Simulation summary

Calculations on Zn_Al in AlSCl [No. 11] (1-in-8 replacement) with LDA yield a calculated max. energy gap near E_F of 3.317 eV and a calculated electronic gap between occupied and empty levels of 0.066 eV.
With GW (G0W0@r²SCAN), we obtain for RbK2BiI6 [R3] a calculated max. energy gap near E_F of 5.019 eV and a calculated electronic gap between occupied and empty levels of 5.019 eV.
With r²SCAN50, we obtain for Fe_Ga (site 8 of 8) in ordered GaAs0.75Sb0.25 [No. 1] (1-in-16 replacement) (remark: doubtful: the cell isn't fully relaxed) a calculated max. energy gap near E_F of 0.959 eV, a calculated electronic gap between occupied and empty levels of 0.000 eV, a cell spin magnetic moment of 3.5 Bohr magnetons and a largest single-site spin moment (m_max) of 3.724 Bohr magnetons. As measured, GaAs0.75Sb0.25 (alloy, F-43m) has a band gap of 1.08 eV (film, 300 K, photoemission).
With HSE06, we obtain for neutral V_Pb in PbSnS2 [No. 2] (32 atoms/cell) (remark: doubtful: the cells may differ in a second way, such as a distortion that only some of them made, so their differences needn't come from the stated change) a calculated max. energy gap near E_F of 0.560 eV and a calculated electronic gap between occupied and empty levels of 0.560 eV. Experimentally, undoped PbSnS2 (Pnma) has an optical gap of 1.05 eV.